Calculated properties

When HgZn3Se4 [Cm] is calculated with HSE06, the computed largest energy gap near the Fermi level is 1.435 eV and the computed E_LUMO − E_HOMO is 1.435 eV.
When the (100) face of Ir3Zn [I4/mmm] (7.6 Å thin film) is calculated with vdW-DF3-opt2, the near-Fermi-level density of states (DOS, window half-width ≈ 0.2 eV) is 0.975 states/eV per atom.
We ran LDA on a neutral Fe_Ir center (site 3 of 7) in Fe3Ir13 [Amm2] (periodic cell with 32 atoms) and found that its near-Fermi-level density of states (DOS, window half-width ≈ 0.4 eV) is 1.132 states/eV per atom, its spin polarization around the Fermi energy is 0.55 %, its net spin magnetization integrated over the cell is 16.79 Bohr magnetons and its largest atomic spin magnetic moment is 2.457 Bohr magnetons.
We ran vdW-DF-cx on CaNiN (calcium nickel nitride) [P4_2/mmc] and found that its near-Fermi-level density of states (DOS, window half-width ≈ 0.4 eV) is 0.472 states/eV per atom.
When Na3SmBr6 [R-3] is calculated with MS-B86bl, the net magnetic moment μ is 0.50 Bohr magnetons per atom.
We ran PBEsol on the (110) face of B3 lithium chloride (7.7 Å thin film) and found that its computed bandgap energy is 5.88 eV. In experiments on bulk LiCl (Fm-3m), the band gap is 9.5 eV (approximate, exciton absorption not clearly separated, optical absorption).
When Hf8Ni6CuAu [Cm] is calculated with HSE06 (remark: doubtful: it includes the strain energy of another functional's geometry), the formation enthalpy is -0.41 eV/atom.
When an Au_Hf center in HfSe3 (hafnium triselenide) [P2_1/m] (site fraction 1/8) is calculated with HSE06, the near-Fermi-level density of states (DOS, window half-width ≈ 0.4 eV) is 0.172 states/eV per atom.